1. orthorhombic SnGe₅ (space group Imm2), +4.5% (010) biaxial strain: GFN1-xTB (tight binding) volume 26.9 Å³/atom
2. GaClBr2 (space group P1), on the lattice of InClBr2: r2SCAN+D3(BJ) lowest optical phonon at the zone centre (negative if imaginary) 56.14 cm⁻¹
3. hexagonal Mg₃Pt₂AuGa₃ (space group P6̄2m): LDA (remark: doubtful: it includes the strain energy of another functional's geometry) formation energy -0.60 eV/atom
4. AuIn2 (space group Fm-3m), +0.8% uniaxial strain along [111]: r2SCAN lattice constant a 6.578 Å, density 9.954 g/cm³, mean distance to the nearest neighbour 2.846 Å, shortest distance from Au to its first shell of neighbours 2.846 Å, longest distance from Au to its first shell of neighbours 2.857 Å, mean transverse strain -0.330 %; vs experiment: unstrained AuIn2 (CaF2 type, Fm-3m): a = 6.51 Å; unstrained AuIn2 (Fm-3m): density 10.3 g/cm³